{"compound": "potassium aluminum molybdate", "space_group": "P-3m1", "system": "(10-10)-oriented surface, 4.9 Å thick film", "method": "HSE06@PBE", "theoretical lowest direct bandgap [eV]": 2.148}
{"compound": "PtIrGe2", "space_group": "Pmn21", "system": "(100)-oriented surface, 7.4 Å thick film", "method": "GGA-PBEsol", "work function φ [eV]": 4.8}
{"compound": "MoWNb2Se8", "space_group": "Pmm2", "system": "Cl at the Se position (Cl_Se) (site 2 of 4), 1 of 16 replaced", "method": "r2SCAN+rVV10", "unit-cell edge length a [angstrom]": 3.372, "lattice parameter b [angstrom]": 13.02, "c-axis length [angstrom]": 5.840, "mean distance between the dopant and its 3 nearest neighbours [angstrom]": 2.576, "ΔV_atom/V_atom [%]": -0.583}
{"compound": "GaAlAsSb", "space_group": "R3m", "system": "neutral As-on-Ga antisite, under +0.8% of biaxial strain in the (0001) plane (on the ordered crystal's own axes), 28-atom cell", "method": "GGA-PBE", "mean outward relaxation of the nearest neighbours around the defect [angstrom]": 0.107, "largest host-atom relaxation distance [angstrom]": 0.217}